DFT results

| formula | space group | case | functional | remark | ⁶⁹Ga isotropic hyperfine coupling [MHz] | ⁶⁹Ga anisotropic hyperfine parameter b (A∥ = a + 2b) [MHz] |
|---|---|---|---|---|---|---|
| wurtzite GaN | - | magnesium–cadmium defect pair (MgGa–CdGa), charge 0, spin 1, about Cs symmetry, nucleus: Ga with 4 N at 1.93 to 1.96 Å, 5.2 Å from the atom with the most spin | PBEsol on HSE06 geometries | the isotropic part lacks core polarization | -21.3 | 1.17 |
| 4H-SiC | P6_3mc, #186 | gallium–fluorine defect pair (GaSi–FC), 4H polytype, charge +1, spin 1/2, on the hexagonal site of Si and the quasi-cubic site of C, about C1 symmetry, nucleus: Ga with 3 C at 1.94 to 1.95 Å, part of the defect, 3.44 Å from the atom with the most spin | r2SCAN on HSE06 geometries | this charge is never the stable one; the isotropic part lacks core polarization; in a test radical the isotropic part was over 25% off the all-electron value | 59.4 | 18.4 |
| zinc blende GaAs | F-43m, #216 | gallium–arsenic defect pair (GaAs–AsGa), charge +1, spin 1/2, about Cs symmetry, nucleus: Ga with 3 As at 2.43 to 2.48 Å and 1 Ga at 2.49 Å, 2.49 Å from the atom with the most spin, mean of 2 alike | HSE06 | probably depends on the cell's size; sensitive to the k-mesh; the isotropic part lacks core polarization | 205 | 40.9 |
| monoclinic Ga2O3 | - | zinc–indium defect pair (ZnGa–InGa), charge 0, spin 1/2, on the Ga site with 4 O at a mean 1.84 Å and the Ga site with 6 O at a mean 2.00 Å, about Cs symmetry, nucleus: Ga with 6 O at 1.92 to 2.08 Å, 2.05 Å from the atom with the most spin, mean of 2 alike | DD-PBE0 on HSE06 geometries | the isotropic part lacks core polarization | -50.4 | -0.64 |